Computed values

TS2 for cleavage of the Si–N bond of the SiCN model cluster Si(OH)3-NHCH3 by HF in water, 3 further explicit waters, etchant at 1 mol/L, associative path; at this point: Si-N breaks | ωB97M-V/SMD//B3LYP-D4 | Si-N Wiberg bond order (bond to the leaving group) 0.10 | IAO-derived charge of the silicon center 1.97 e | net atomic charge of the leaving N from IAO population analysis -0.68 e
bulk solid In2O3 in Ia-3, etch reaction 1/2 In2O3(s) + 3 HCl(g) + 2 N2H4(g) → InCl3(N2H4)2(g) + 1.5 H2O(g) | rev-vdW-DF2//r2SCAN+rVV10 (remark: only r2SCAN+rVV10 has a lab check's verdict) | energy change of the overall reaction per etched atom -2.56 eV
gas-phase ion-pair dissociation e⁻ + CH2Br → CH2⁺ + Br⁻ + e⁻ | ωB97M-V//ωB97X-D3(BJ) (remark: not checked against measurements) | minimum energy thermochemically required for the reaction at 0 K 10.40 eV
gaseous CH2NHMe, name: methylaminomethyl radical | binary-encounter-Bethe (BEB) theory on Hartree-Fock orbitals with an ωB97M-V threshold | peak electron-impact total ionization cross section (TICS) 8.03 Å²